DFT results

At the r2SCAN+rVV10 level, a (010)-oriented surface of WNiAl (#65) (14.7-Å-thick slab) shows a N(E) within ~0.2 eV of EF of 0.851 states/eV per atom.

At the SOGGA level, Zr3B4 (#71) shows a N(E) within ~0.2 eV of EF of 0.478 states/eV per atom.

At the DFT (PBEsol) level, a (100)-oriented surface of Ca3Hf2TaN6 (#12) (6.9-Å-thick slab) shows a N(E) within ~0.2 eV of EF of 0.216 states/eV per atom.

According to DFT (PBEsol), a (100) film of Ti6RuFe (about 11 Å thick ({110} on the underlying tetragonal axes), with Ni for the outermost Fe) has a N(E) within ~0.2 eV of EF of 1.161 states/eV per atom.

At the SCAN+rVV10 level, the (110) surface of TaIr4Al5 (P4/mmm) (8.3 Å film) shows a N(E) within ~0.2 eV of EF of 0.400 states/eV per atom.

At the r2SCAN+D4 level, the (0001) surface of hcp Ca (P63/mmc) (9.6 Å film) (remark: doubtful) shows a N(E) within ~0.2 eV of EF of 1.431 states/eV per atom.

According to DFT (PBEsol), a (110)-oriented surface of TiTaPtAl3 (#38) (8.2-Å-thick slab) has a N(E) within ~0.2 eV of EF of 0.682 states/eV per atom.

At the r2SCAN+D3(BJ) level, NbSn2S6 (#162) shows a N(E) within ~0.2 eV of EF of 0.225 states/eV per atom.

At the vdW-DF-cx level, SrLaIr2Ga2 (P-3m1) shows a N(E) within ~0.2 eV of EF of 0.661 states/eV per atom.

According to hybrid DFT (HSE06), the (110) surface of Ag9Cu (Pmmm) (6.9 Å film) (remark: doubtful) has a N(E) within ~0.2 eV of EF of 0.207 states/eV per atom.

At the SOGGA level, a (100)-oriented surface of WRh3 (#139) (7.6-Å-thick slab) shows a N(E) within ~0.2 eV of EF of 1.027 states/eV per atom.

According to DFT (r2SCAN), a (001)-oriented surface of FeCo2Al8 (#71) (5.3-Å-thick slab) (remark: not the ground state; doubtful) has a N(E) within ~0.2 eV of EF of 0.499 states/eV per atom, a spin polarization near the Fermi level of 0.72 % and a maximum site-projected spin moment of 1.705 μB.

At the DFT-LDA level, the (101) surface of ScNi2Cu4 (I4/mmm) (3.7 Å film) shows a N(E) within ~0.2 eV of EF of 0.608 states/eV per atom.

According to hybrid DFT (HSE06), Au5Ag2Cu (I4/mmm) (remark: doubtful) has a N(E) within ~0.2 eV of EF of 0.200 states/eV per atom.

According to DFT (r2SCAN), a (110)-oriented surface of VCrIrSi (#216) (4.1-Å-thick slab) (remark: doubtful) has a N(E) within ~0.2 eV of EF of 0.599 states/eV per atom, a spin polarization near the Fermi level of -28.20 % and a maximum site-projected spin moment of 3.137 μB.

At the hybrid DFT (HSE06) level, YRh2Zn2 (P4/mbm) shows a N(E) within ~0.2 eV of EF of 0.238 states/eV per atom.